Calculated properties

Q: What does r2SCAN give for an In atom (neighbours O at 2.10, 2.18, 2.20 and 2.21 Å; nearest metal In at 3.09 Å; 1.87 Å from the defect) with the most spin in its sphere at an O vacancy (charge +1; the missing O was bonded to 3 In; nearest metals In at 1.9 Å, In at 2.1 Å, In at 2.7 Å, Zn at 3.2 Å and In at 3.6 Å) in amorphous In-Ga-Zn oxide (In:Ga:Zn = 3:1:1) (remark: not checked against measurements; a learned potential made the glass; this method's Ga and In couplings were 30 to 70% too small in two measured radicals; the isotropic part lacks core polarization; this form is never the stable one in HSE06)?
A: The Fermi contact term for ¹¹⁵In is 2067 MHz, the principal value of A(¹¹⁵In) with the smallest magnitude is 1992 MHz, the ¹¹⁵In HFCC (intermediate-magnitude principal component) is 1993 MHz and the ¹¹⁵In hyperfine coupling tensor principal component (largest in magnitude) is 2217 MHz.

Task: estimate the r2SCAN result for an In atom (neighbours O at 2.03, 2.05, 2.08, 2.34 and 2.42 Å; nearest metal Ga at 3.02 Å; 4.96 Å from the defect) at an O vacancy (charge +1; the missing O was bonded to 1 Ga and 2 Zn; nearest metals Ga at 1.8 Å, Zn at 2.0 Å, Zn at 2.3 Å, Ga at 3.2 Å and Ga at 3.5 Å) in amorphous In-Ga-Zn-O (In:Ga:Zn = 1:4:1) (remark: not checked against measurements; a learned potential made the glass; this method's Ga and In couplings were 30 to 70% too small in two measured radicals; the isotropic part lacks core polarization; this form is never the stable one in HSE06).
Answer: Fermi contact term for ¹¹⁵In 171 MHz, principal value of A(¹¹⁵In) with the smallest magnitude 168 MHz, ¹¹⁵In HFCC (intermediate-magnitude principal component) 168 MHz and ¹¹⁵In hyperfine coupling tensor principal component (largest in magnitude) 177 MHz